Simulation summary

formula, symmetry, method, result
Sc₂HfO₅, "Cmc2₁, No. 36", HSE06 hybrid DFT, calculated band gap Eg 6.50 eV
Mn₂FeAl₃, "P4/mmm, No. 123", r2SCAN meta-GGA, maximum on-site magnetic moment 2.83 Bohr magnetons; net magnetization 0.44 T; Fermi-level spin polarization magnitude 8 %; min(E_non-FM) − EFM -40 meV per magnetic atom